[DFT-PBEsol] Cs2PoBrCl5 (I4mm), +2% biaxial strain in the (100) plane (remark: without LO-TO splitting): highest zone-center phonon = 271 cm⁻¹